Calculated properties

bare TaN(100), cubic phase, distorted, MoCl5 adsorbed on a full inhibitor layer of 3-hexyne (bound by hexyne → C6H9* + ½ H2; 3.2 per nm²), simulation cell cross-section 1.54 nm² | r²SCAN+rVV10 (remark: the adsorbed precursor is ionized, so this holds only at about one per cell; the ideal slab's distortion is peculiar to this cell) | shortest Cl–H distance between the molecule and an inhibitor (Cl in the molecule, H in the inhibitor) 2.60 Å | z-position of the precursor Mo relative to the top heavy atom of the undisturbed layer 1.7 Å | Q_Bader(adsorbate) -0.79 e
bare TiN(100) surface, WOCl4 adsorbed on a full inhibitor layer of butanethiol (bound by BuSH → C4H9S* + ½ H2; 5.6 per nm²), less one molecule per cell,, simulation cell cross-section 1.78 nm² | r²SCAN+rVV10 (remark: it binds more strongly between the inhibitors; the adsorbed precursor is ionized, so this holds only at about one per cell; the reference layer relaxed to a lower form) | shortest Cl–H distance between the molecule and an inhibitor (Cl in the molecule, H in the inhibitor) 2.72 Å | z-position of the precursor W relative to the top heavy atom of the undisturbed layer 1.6 Å | Q_Bader(adsorbate) -0.49 e
clean Cu(111), HfCl4 adsorbed on a full inhibitor layer of CF3C2H4SH (bound by CF3C2H4SH → C3H4SF3* + ½ H2; 6.1 per nm²), less one molecule per cell,, simulation cell cross-section 1.48 nm² | r²SCAN+rVV10 (remark: the reference layer relaxed to a lower form) | shortest Cl–H distance between the molecule and an inhibitor (Cl in the molecule, H in the inhibitor) 2.79 Å | z-position of the precursor Hf relative to the top heavy atom of the undisturbed layer 1.9 Å | Q_Bader(adsorbate) 0.04 e
clean W(110), dichlorobis(cyclopentadienyl)hafnium adsorbed on a full inhibitor layer of butanethiol (bound by BuSH → C4H9S* + ½ H2; 6.1 per nm²), simulation cell cross-section 1.48 nm² | r²SCAN+rVV10 | shortest Cl–H distance between the molecule and an inhibitor (Cl in the molecule, H in the inhibitor) 2.82 Å | z-position of the precursor Hf relative to the top heavy atom of the undisturbed layer 4.1 Å | Q_Bader(adsorbate) -0.07 e